Calculated properties

formula, symmetry, system, functional, remark, mean electron effective mass [m_e], measured
TaBiPb2O6, "Pmm2, no. 25", -, rev-vdW-DF2, -, 0.53, -
CdPbSSe, "Pmm2, no. 25", -, PBE, doubtful, 0.45, -
K5SeCl3, "P-62m, no. 189", -, revPBE, -, 0.53, -
NbScCa2O6, "P4/mmm, no. 123", -, PBE, doubtful, 0.44, -
Mg4TiSiO8, F-43m, -, PBEsol, doubtful, 3.66, -
WMoS2Se2, Cm, "+3.6% uniaxial strain along [001], other dimensions held", GFN1-xTB (tight binding), doubtful: it relaxed to a cell whose proportions differ from the given one's by over 8%, 0.90, -
In2Sc2YN5, "R-3m, no. 166", -, PBEsol, -, 0.57, -
hexagonal boron nitride, -, "ε = +3% along [0001], all other strain components zero", LDA, -, 0.55, -
GeSi3O8, "C2/m, no. 12", +2% isotropic strain within the (100) plane, WC, -, 0.43, -
InGa3Al2N6, Cm, -, PBEsol, -, 0.19, -
pyrite-type titanium dioxide, "Pa-3, no. 205", 8 GPa, optB88-vdW, -, 0.77, "TiO2 (anatase, I41/amd) at ambient pressure: electron mass 1 m_e (smallest effective mass, slightly oxygen-deficient)"
Be2GaN2Cl, P-6m2, -, RPBE, -, 0.69, -
Sc2GeSiO7, "Cm, no. 8", -, r2SCAN+D3(BJ)-ATM, -, 2.17, -
hexagonal cadmium sulfide, -, -, PBEsol, -, 0.11, electron mass 0.2 m_e (0 K)
Mg4ZrN4, P-43m, +1.5% biaxial strain in the (001) plane, PBE, -, 0.38, -
Al2LuLaO6, "R3, no. 146", +1% isotropic strain within the (0001) plane, optB88-vdW, doubtful, 0.56, -